Calculated properties

| crystal | symmetry | system | theory | result |
|---|---|---|---|---|
| MgTe0.979O0.021 | P63mc | random alloy | r2SCAN+rVV10 | formation energy from the elements -1.05 eV per atom |
| SnO | Cmce | (001) surface, ending in Sn over O | r2SCAN+rVV10 | cleavage energy 26.1 meV/Å^2; tensile surface stress τ averaged over in-plane directions 0.0 N/m |